First-principles data

We ran DD-PBE0 on HSE06 geometries on a Fe_i-Au_Si pair in Si (charge +1, spin 1, about Cs symmetry, nucleus: Si with 3 Si at 2.36 to 2.38 Å, 1 Au at 2.49 Å and 1 Fe at 2.57 Å, 2.57 Å from the atom with the most spin, mean of 2 alike) (remark: may be spin-contaminated; the isotropic part lacks core polarization) and found that its ²⁹Si a_iso is 13.3 MHz and its ²⁹Si dipolar hyperfine coupling T (A∥ = a_iso + 2T) is 5.51 MHz.
When Mo_i in 4H-SiC (4H polytype, charge +1, spin 1/2, about C3v symmetry, nucleus: Si with 4 C at 1.88 to 1.89 Å, 3.67 Å from the atom with the most spin, mean of 3 alike) is calculated with PBEsol on HSE06 geometries (remark: the isotropic part lacks core polarization), the ²⁹Si a_iso is -10.4 MHz and the ²⁹Si dipolar hyperfine coupling T (A∥ = a_iso + 2T) is -1.21 MHz.